AlCaNaF₆ in No. 14 by r²SCAN → Al 3p orbital occupancy per atom 0.5, normalized first moment of the occupied Al 3p projected density of states about the VBM -2.77 eV, F 2p orbital occupancy per atom 5.7, normalized first moment of the occupied F 2p projected density of states about the VBM -1.46 eV
C₂₂H₂₄N₄O₄Zn in No. 2 by r2SCAN+rVV10 → C 2p orbital occupancy per atom 2.7, normalized first moment of the occupied C 2p projected density of states about the VBM -5.26 eV, O 2p orbital occupancy per atom 4.7, normalized first moment of the occupied O 2p projected density of states about the VBM -3.59 eV
CsAs₄O₆Br in No. 191 by r2SCAN+rVV10 → Cs 5p orbital occupancy per atom 6.0, normalized first moment of the occupied Cs 5p projected density of states about the VBM -6.41 eV, As 4s orbital occupancy per atom 1.4, normalized first moment of the occupied As 4s projected density of states about the VBM -7.40 eV, As 4p orbital occupancy per atom 1.7, normalized first moment of the occupied As 4p projected density of states about the VBM -4.40 eV
C₁₅H₇NO₃S in No. 2 by r2SCAN+rVV10 → C 2p orbital occupancy per atom 2.7, normalized first moment of the occupied C 2p projected density of states about the VBM -5.02 eV, H 1s orbital occupancy per atom 0.7, normalized first moment of the occupied H 1s projected density of states about the VBM -6.39 eV, O 2p orbital occupancy per atom 4.4, normalized first moment of the occupied O 2p projected density of states about the VBM -3.73 eV
CuBaSi₂ in No. 59 by r²SCAN → Ba 5p orbital occupancy per atom 5.9, centre of gravity of the occupied Ba 5p states with respect to the Fermi energy -13.91 eV, Cu 3d orbital occupancy per atom 9.7, centre of gravity of the occupied Cu 3d states with respect to the Fermi energy -4.30 eV, Si 3p orbital occupancy per atom 3.3, centre of gravity of the occupied Si 3p states with respect to the Fermi energy -3.57 eV
Tl₃K₅O in No. 63 by r²SCAN → K 3p orbital occupancy per atom 5.9, normalized first moment of the occupied K 3p projected density of states about the VBM -15.24 eV, Tl 6s orbital occupancy per atom 1.5, normalized first moment of the occupied Tl 6s projected density of states about the VBM -5.82 eV, Tl 6p orbital occupancy per atom 2.0, normalized first moment of the occupied Tl 6p projected density of states about the VBM -1.35 eV
In₂Pd₂Ti in No. 59 by r²SCAN → In 5p orbital occupancy per atom 2.2, centre of gravity of the occupied In 5p states with respect to the Fermi energy -2.88 eV
Sr2LaAu2 in P4/mbm by r²SCAN → La 5d orbital occupancy per atom 2.6, centre of gravity of the occupied La 5d states with respect to the Fermi energy -1.52 eV, La 4f orbital occupancy per atom 0.1, centre of gravity of the occupied La 4f states with respect to the Fermi energy -2.22 eV, Au 5d orbital occupancy per atom 9.7, centre of gravity of the occupied Au 5d states with respect to the Fermi energy -4.78 eV
ScZrMo2C3 in Cm by r²SCAN → Sc 3d orbital occupancy per atom 1.8, centre of gravity of the occupied Sc 3d states with respect to the Fermi energy -2.90 eV, Zr 4d orbital occupancy per atom 2.9, Mo 4d orbital occupancy per atom 5.0, centre of gravity of the occupied Mo 4d states with respect to the Fermi energy -3.54 eV, C 2p orbital occupancy per atom 3.2
Rh₂Ge in No. 62 by r²SCAN → Rh 4d orbital occupancy per atom 8.3, centre of gravity of the occupied Rh 4d states with respect to the Fermi energy -2.75 eV, Ge 4s orbital occupancy per atom 1.3, centre of gravity of the occupied Ge 4s states with respect to the Fermi energy -9.83 eV, Ge 4p orbital occupancy per atom 2.6, centre of gravity of the occupied Ge 4p states with respect to the Fermi energy -4.59 eV
In₂BeSe₄ in No. 82 by r2SCAN+rVV10 → In 5s orbital occupancy per atom 1.0, normalized first moment of the occupied In 5s projected density of states about the VBM -5.70 eV, In 5p orbital occupancy per atom 1.6, Se 4p orbital occupancy per atom 4.5, normalized first moment of the occupied Se 4p projected density of states about the VBM -2.28 eV
ReCs₂ClF₅ in No. 107 by r²SCAN → F 2p orbital occupancy per atom 5.6, normalized first moment of the occupied F 2p projected density of states about the VBM -4.92 eV
C₁₆H₁₆N₂O₄S in No. 4 by r2SCAN+rVV10 → N 2p orbital occupancy per atom 2.6, normalized first moment of the occupied N 2p projected density of states about the VBM -4.89 eV, S 3p orbital occupancy per atom 1.5, normalized first moment of the occupied S 3p projected density of states about the VBM -6.77 eV
ScCaTlBr₆ in No. 163 by r2SCAN+rVV10 → Tl 6s orbital occupancy per atom 2.0, normalized first moment of the occupied Tl 6s projected density of states about the VBM -3.36 eV, Tl 6p orbital occupancy per atom 0.8, Sc 3d orbital occupancy per atom 1.5, Br 4p orbital occupancy per atom 5.5, normalized first moment of the occupied Br 4p projected density of states about the VBM -1.92 eV
AlAu₂Ca₂ in No. 15 by r²SCAN → Au 5d orbital occupancy per atom 9.7, centre of gravity of the occupied Au 5d states with respect to the Fermi energy -5.11 eV, Al 3p orbital occupancy per atom 3.0, centre of gravity of the occupied Al 3p states with respect to the Fermi energy -2.49 eV
PbTl₂GeS₄ in No. 14 by r2SCAN+rVV10 → Ge 4s orbital occupancy per atom 1.2, normalized first moment of the occupied Ge 4s projected density of states about the VBM -9.89 eV, Ge 4p orbital occupancy per atom 2.2, S 3p orbital occupancy per atom 4.6, normalized first moment of the occupied S 3p projected density of states about the VBM -2.08 eV